Within RPBE//rev-vdW-DF2, the reaction Ru(EtCp)(dmpd)* → Ru(cyclo[C(CHCH3)CHCHCHCH])(dmpd)* + H* on Ru(0001) precovered with 0.6 (EtCp) per nm² (1.59 nm² cell, dmpd: 2,4-dimethylpentadienyl) (remark: the reactant is unbound in this method, so this means little) is found to have an E_a from the adsorbed reactant of 0.90 eV.
surface decomposition of CHOH* to COH* + H* on the Si termination of Mo3Si(110) was studied in rev-vdW-DF2 (remark: this method missed its lab check), where its E_a from the adsorbed reactant equals 0.78 eV.
the reaction SiH3I* → SiH2I* + H* on Ni/Si-terminated NiSi(111) was studied in r2SCAN+rVV10//rev-vdW-DF2 (remark: the same calculation in rev-vdW-DF2 missed its lab check; DFT didn't follow the whole path), where its E_a from the adsorbed reactant equals 0.10 eV and its E_a,app (from the gas-phase reactant) equals -0.49 eV.
Within RPBE//rev-vdW-DF2, the reaction MoO(OH)* → MoO* + OH* on Mo/Si-terminated tetragonal MoSi2(110) is found to have an E_a from the adsorbed reactant of 1.73 eV.